rhombohedral AlMo$_3$Nb$_3$Zr in R3 by OFR2 (remark: doubtful: the average over energy may be far from the value at the Fermi level itself, and can even change the other way) -> density of states within about 0.2 eV of the Fermi level 0.649 states/eV per atom